DFT results

As measured, undoped In2S3 (β, I41/amd) has a band gap of 2.0 eV. Within evGW0@r2SCAN, Se incorporated on the S sublattice (site 2 of 3) in In<sub>2</sub>S<sub>3</sub> [Pbam] (site fraction 1/24) is found to have a calculated largest eigenvalue gap in the neighborhood of the Fermi level of 2.106 eV and a calculated occupied-unoccupied gap of 2.106 eV.
Within PBEsol, Mg<sub>4</sub>TeS<sub>3</sub> [Amm2] (remark: doubtful: the cell and its end members may not have kept one structure) is found to have a MgTe–MgS mixing energy (P42/mnm endmembers as reference) of 33.95 meV atom⁻¹.
Within PBEsol, a (100) slab of Ti<sub>2</sub>RuB<sub>2</sub> [P4/mbm] (d<sub>slab</sub> = 5.8 Å) is found to have a mean density of states in a window of roughly ±0.2 eV centred on E<sub>F</sub> of 0.870 states/eV per atom.
Within r2SCAN+rVV10, a (100) slab of MgNi<sub>6</sub>In<sub>5</sub> [C2/m] (d<sub>slab</sub> = 6.5 Å) is found to have an E<sub>vac</sub> − E<sub>F</sub> of 4.62 eV.
MgCd5S6 [R3] was studied in r2SCAN, where its unit cell dimension a equals 7.168 Å and its lattice constant c equals 20.16 Å.
A (100) slab of SrNi<sub>2</sub>P<sub>2</sub> [I4/mmm] (d<sub>slab</sub> = 15.6 Å) was studied in r2SCAN, where its mean nearest-neighbour distance equals 2.390 Å, its extent of the slab's atomic coordinates along the surface normal equals 13.95 Å and its minimum nearest-neighbour distance equals 2.127 Å.
Within HSE06, Ag incorporated on the Pd sublattice in ZrRhPdAu [Pmmm] (site fraction 1/8) (remark: doubtful: it includes the strain energy of another functional's geometry) is found to have a substitution energy E<sub>sub</sub> of 2.07 eV.
A (100) slab of ZrFe<sub>4</sub>Si<sub>2</sub> [P4<sub>2</sub>/mnm] (d<sub>slab</sub> = 10.3 Å) was studied in PBEsol, where its E<sub>vac</sub> − E<sub>F</sub> equals 4.72 eV.